compound	space group	system	observed	method	remark	result
monoclinic TiPN3	C2/c, No. 15	Ge at the P position (Ge_P), 1 in 8	-	RPBE	-	calculated gap between filled and empty levels 0.000 eV
trigonal TiMoS3Te	P3m1, No. 156	-	-	rev-vdW-DF2	doubtful	density of states within about 0.4 eV of the Fermi level 0.484 states/eV per atom
(110)-oriented tetragonal ScAlN2 surface	P4/mmm, No. 123	12.9 Å film	-	r2SCAN	-	ionization energy 3.8 eV
tetragonal SnSiO4	P-421m, No. 113	-	-	HSE06+D3(BJ)-ATM	-	calculated band gap 3.6 eV
In2Ga2S3Se	P3m1	neutral S interstitial, 32-atom cell	-	LDA	-	calculated widest gap near the Fermi level 0.601 eV; calculated gap between filled and empty levels 0.601 eV
tetragonal SrBaTi2O6	P4/mmm, No. 123	-	Ba0.5Sr0.5TiO3 (alloy, Pm-3m): optical gap 3.2 eV (film, spin-coated at 8000 rpm on Si, annealed at 850 C, Tauc plot from reflectance)	HSE03	-	calculated band gap 3.0 eV
rhombohedral CsO3Cl	R3m, No. 160	-	-	PBE+D3	-	highest zone-centre vibration of the computed cell 892.8 cm⁻¹
tetragonal Sn4SiC4Ge	I-4, No. 82	-	-	PET-OMat-S+D3(BJ) (machine-learned potential)	-	shear modulus (Hill average) 77.02 GPa; Young's modulus (Hill average) 188.2 GPa; elastic constant C11 198.9 GPa; elastic constant C12 60.62 GPa; elastic constant C13 76.89 GPa; elastic constant C33 187.0 GPa
GeSb2Se2Te2	R3m	neutral Sb vacancy (site 2 of 2), 28-atom cell, from the pure elements	-	PET-OMat-S (machine-learned potential)	doubtful: it includes the strain energy of another functional's geometry	defect formation energy 0.7 eV
tetragonal BaZrO3 (barium zirconate)	I4/mcm, No. 140	(100) surface plane, 6.0 Å film	-	r2SCAN	-	surface energy 1.1 J/m2
cubic Ba2ZrPbO6	Fm-3m, No. 225	-	-	PBEsol	-	energy of formation -2.6 eV/atom
tetragonal W2CrMoO12	P4, No. 75	-	-	r2SCAN	doubtful: it includes the strain energy of another functional's geometry	energy of mixing from WMoO6 and WCrO6 in the P4cc structure 14.07 meV/atom
SnGe2Si3N8	Pm	Bi substituting for Si (site 1 of 3), 1 in 6	-	RPBE	doubtful	calculated widest gap near the Fermi level 0.612 eV
monoclinic HfSn2Se6	C2/m, No. 12	ultrathin sheet, 2 layers	-	PBE0@PBE	-	calculated band gap 1.6 eV
2H-tantalum diselenide	P63/mmc, No. 194	-	-	PBE	doubtful	density of states within about 0.4 eV of the Fermi level 0.646 states/eV per atom
VSnS2Se2	Pm	-	-	LDA	-	density of states within about 0.2 eV of the Fermi level 0.509 states/eV per atom; spin polarisation near the Fermi level 18.99 %; largest spin moment on one atom 0.534 μB